Calculated properties

crystal, system, functional, remark, net Pt gain per ALD cycle at a substrate temperature of 100 °C [atoms/nm²]
thermal ALD cycle PtF6/purge/CH3CH2I/purge/H2/purge for Pt growth on Pt(111), "doses: 10 Pa for 2 s then 100 Pa for 10 s then 100 Pa for 10 s, with 5 s purges", a mean-field microkinetic model on rev-vdW-DF2 (worse than guessing on published processes), this model missed its lab check; by-products leave only because the model's crowding weakens their binding; self-limited growth, 0.48